Calculated properties

compound  space group  functional  calculated band gap [eV]  observed
2H-WSe2  -  TASK  1.37  band gap 1.2 eV (indirect)
Mo3WS8  P63/mmc, No. 194  HSE06+D3  1.33  -
ZrBeN2  P3m1, No. 156  HSE06  2.96  -
Ge2Si2IBr  P3m1, No. 156  rev-vdW-DF2  0.51  -
SnIn2  P-3m1, No. 164  r²SCAN  0.00  -
AlInO3  Pnma, No. 62  HSE06  4.38  -
ZnCdSb2  Pca21, No. 29  HSE06  0.61  -
Tl4TiO3S  P21/m  r2SCAN+rVV10  1.41  -